Simulation summary

Compound; Space group; System; Theory; Lowest optical phonon at the zone centre (negative if imaginary) [cm⁻¹]
ZnAl; R3̄m; +1% equibiaxial strain in (0001); GGA-PBE; 123.7
PtSe₂; -; nanosheet, ΔL/L0 = +1% along the in-plane direction orthogonal to a shortest lattice vector, other dimensions clamped; GGA-PBEsol; 176.8